First-principles data

TiMoRe<sub>2</sub> (110) in Fm-3m, d<sub>slab</sub> = 4.4 Å by r²SCAN+SOC → work function 4.58 eV
WMo<sub>2</sub> (10-10) in P-3m1, d<sub>slab</sub> = 3.8 Å by DFT-LDA → work function 4.06 eV
HfWO4 in Pmmm, (010) surface, 10.3 Å film by r2SCAN meta-GGA → work function 3.07 eV
NiH in Fm-3m, (001) surface, 7.4 Å film by BLYP → work function 4.11 eV
Ru2GeSi in P21, (001) surface, 9.5 Å film by DFT (PBEsol) → work function 4.63 eV
W in Im-3m, (111) surface, 5.5 Å film by DFT-LDA → work function 4.47 eV [experiment: work function 4.3 eV (single crystal, (111) face, thermionic emission)]
Ti2SiGe in P2/m, (110) surface, 9.1 Å film by r2SCAN meta-GGA → work function 4.57 eV
NiFe, slab model of the (101) surface, approximately 10 Å thick, {111} in cubic notation, with ruthenium replacing the outermost iron by DFT (PBE) → work function 5.19 eV